{"compound": "Mg2In6Ga", "space_group": "C2/m", "method": "DFT-r2SCAN", "quadrupole coupling size (Ga) [MHz]": 21.3, "highest NQR line (Ga) [MHz]": 11.0}
{"compound": "NaSnMoF6", "space_group": "P-31c", "method": "DFT-HSE06", "computed least direct gap [eV]": 3.88}
{"compound": "ZnAl10O16", "space_group": "R3m", "method": "DFT-HSE06", "computed band gap with spin-orbit coupling [eV]": 6.41}
{"compound": "CaAuF6", "space_group": "P-1", "method": "DFT-r2SCAN", "electrons per atom (filled shells, Au 5d)": 8.3, "band centre from the valence band top (filled shells, Au 5d) [eV]": -4.53, "electrons per atom (filled shells, F 2p)": 5.6, "band centre from the valence band top (filled shells, F 2p) [eV]": -3.08}
{"compound": "Y6Te3SeS2", "space_group": "C2/m", "method": "DFT-HSE06", "computed band gap with spin-orbit coupling [eV]": 0.00}
{"compound": "BaGaSn2", "space_group": "P21/m", "method": "DFT-r2SCAN", "wavelength (dip in reflectance) [nm]": 740, "reflectance (dip in reflectance) [%]": 48}
{"compound": "MgMnV2O6", "space_group": "C2/c", "method": "r2SCAN+U", "site moments (Mn) [μB]": 4.11, "site moments (V) [μB]": 0.84}
{"compound": "CaCo2In3", "space_group": "Cmcm", "method": "DFT-r2SCAN", "states at the Fermi level per eV per atom of its element (Ca 3d)": 0.27, "states at the Fermi level per eV per atom of its element (Co 3d)": 0.43, "states at the Fermi level per eV per atom of its element (In 5s)": 0.042, "states at the Fermi level per eV per atom of its element (In 5p)": 0.30}
{"compound": "Cs2Al2GeSi", "space_group": "P4mm", "method": "DFT-r2SCAN", "quadrupole coupling size (Ge) [MHz]": 13.7, "highest NQR line (Ge) [MHz]": 2.28, "field gradient Vzz (Si) [×10²¹ V/m²]": -1.64, "field gradient's asymmetry (Si)": 0.00}
{"compound": "C20H14Br4N6O6", "space_group": "P-1", "method": "DFT-HSE06", "computed least direct gap [eV]": 3.01, "computed band gap with spin-orbit coupling [eV]": 2.98}
{"compound": "CaPd4Si12", "space_group": "Im-3", "method": "DFT-r2SCAN", "unscreened plasma energy of free electrons [eV]": 4.02, "lowest plasmon [eV]": 17.33, "plasmonic quality −ε1/ε2 at 633 nm": 0.00, "sunlight absorbed by an opaque piece [%]": 35, "daylight through a 10 nm film [%]": 22, "mean interband ε2 from 800 to 2500 nm": 54}
{"compound": "C12H14N8S2", "space_group": "C2/c", "method": "r2SCAN+rVV10", "energy above hull [meV/atom]": 277, "cohesive energy [eV/atom]": 4.65, "density [g/cm³]": 1.56}
{"compound": "RuRh4Ga5", "space_group": "P4/mmm", "method": "DFT-r2SCAN", "mean Bader charge (Ru) [e]": -0.63, "mean Bader charge (Rh) [e]": -0.66, "mean Bader charge (Ga) [e]": 0.66}
{"compound": "BaMnP", "space_group": "P4/nmm", "method": "r2SCAN+rVV10", "elastic constant (C11) [GPa]": 91.3, "elastic constant (C12) [GPa]": 9.7, "elastic constant (C13) [GPa]": 16.2, "elastic constant (C33) [GPa]": 45.1, "elastic constant (C44) [GPa]": 11.2, "elastic constant (C66) [GPa]": 30.8}
{"compound": "LaAg8Sn3", "space_group": "P3m1", "method": "DFT-r2SCAN", "mean Bader charge (La) [e]": 1.52, "mean Bader charge (Ag) [e]": -0.20, "mean Bader charge (Sn) [e]": 0.03}
{"compound": "PbCoF4", "space_group": "I41/a", "method": "r2SCAN+U", "formation energy [eV/atom]": -2.4}